r²SCAN run on InPaO3 [Pm-3m, no. 221] finished: shear modulus = 56 GPa, Young's modulus = 149 GPa
HSEsol run on Hf2Ti9SbO24 [P2, no. 3] finished: volume = 10.5 Å³/atom
r²SCAN run on ScHf5Pd16Si7 [I4mm, no. 107], (110) surface plane finished: surface energy = 1.86 J/m2
r²SCAN run on Ga4GeAs3 [P-43m, no. 215], (110) surface plane finished: surface energy = 0.69 J/m2
r²SCAN run on GaRhO3 [R-3, no. 148] finished: formation energy = -1.43 eV/atom
PBE0 run on CuHf3V8O24 [P-1] finished: largest atomic moment = 0.74 μB, magnetisation = 0.00 T, lead of parallel spins over the best other order = -16 meV per magnetic atom
r²SCAN run on hexagonal-diamond Ge [P63/mmc], (10-13) surface finished: work function = 4.54 eV; vs measured: Ge (cubic, Fd-3m): work function = 4.8 eV (300 K)
r2SCAN+rVV10 run on Ag8PbMg25In6Te40 [P-4, no. 81] finished: density = 4.63 g/cm³, energy above competing phases = 34 meV/atom, cohesive energy = 3.10 eV/atom
r²SCAN run on LaTiSbO6 [P2/c, no. 13] finished: formation energy = -2.86 eV/atom
G0W0 with spin-orbit coupling run on CdZnGaAlSbAsS2 [P21, no. 4] finished: theoretical band gap = 2.17 eV
r2SCAN+rVV10 run on Al2Si9C9O4 [P3m1, no. 156] finished: volume = 10.0 Å³/atom
r2SCAN0 run on Ba7Ca16BeBr48 [P31m, no. 157] finished: volume = 36.6 Å³/atom
r²SCAN run on Sr2SnO4 [Pbam, no. 55], (111) surface plane finished: surface energy = 0.80 J/m2
r²SCAN run on Zr4GeTa2O14 [C2/c, no. 15] finished: formation energy = -3.27 eV/atom
r²SCAN run on TlV8Se14S2 [Pm, no. 6] (remark: the magnetic order is undecided) finished: largest atomic moment = 1.40 μB, magnetisation = 0.18 T, size of the spin polarisation at Fermi level = 59 %, lead of parallel spins over the best other order = 0.0 meV per magnetic atom
HSEsol run on BeSi4O9 [C2, no. 5] finished: volume = 11.7 Å³/atom
r²SCAN run on YAlAs2 [P3m1, no. 156] finished: shear modulus = 34 GPa, Young's modulus = 87 GPa
r²SCAN run on LuAgCu3In3Si4S16 [P-4, no. 81] finished: net magnetic moment = 0.00 μB/atom
HSE run on Cs6Zn2O5 [Cm, no. 8] finished: theoretical least direct gap = 3.34 eV, theoretical band gap with spin-orbit coupling = 3.14 eV
HSE run on CdZnTe2 [R3m, no. 160] finished: theoretical band gap = 1.69 eV
r²SCAN run on wurtz-stannite Li2CdGeO4 finished: density = 4.70 g/cm³, energy above competing phases = -23 meV/atom, cohesive energy = 4.37 eV/atom
r²SCAN run on Lu7NiPt16Cu8 [I4/mmm] finished: density = 16.21 g/cm³, cohesive energy = 5.74 eV/atom, states at Fermi level = 0.20 per eV per atom
HSE run on Ba3V2O8 [R-3m] finished: net magnetic moment = 0.00 μB/atom
r2SCAN+rVV10 run on MoB2S4 [P-6, no. 174], (0001) surface plane finished: surface energy = 0.14 J/m2
HSE run on RbSr3Cu11CoO16 [C2/m, no. 12] finished: net magnetic moment = 0.22 μB/atom
r²SCAN run on Ra2Ba2O(O2)3 [Pmma, no. 51], (001) surface plane finished: semilocal ionisation energy = 3.00 eV, semilocal electron affinity = 0.68 eV
r²SCAN run on LiLa4Ni [F-43m, no. 216] finished: theoretical band gap = 0.00 eV
r2SCAN+rVV10 run on HgP6ON10 [C2/m, no. 12] finished: density = 4.57 g/cm³, energy above competing phases = -6 meV/atom, cohesive energy = 4.62 eV/atom
r²SCAN run on Li2CaHf2N4 [R-3m, no. 166] finished: density = 7.65 g/cm³, cohesive energy = 5.71 eV/atom
r2SCAN+rVV10 run on OsAlSb [Cmce, no. 64] finished: theoretical band gap = 0.00 eV
the study of a defect (r2SCAN+rVV10, against HSE06's band edges, with one trapped carrier's self-interaction removed) run on Ge2O3 [R-3, no. 148], Ga substitutional on Ge finished: defect's formation energy in mid-gap, under the growth that favours it = -0.23 eV
DFT-LDA run on Ba2Co7As24 [R-3, no. 148] finished: bulk modulus = 117 GPa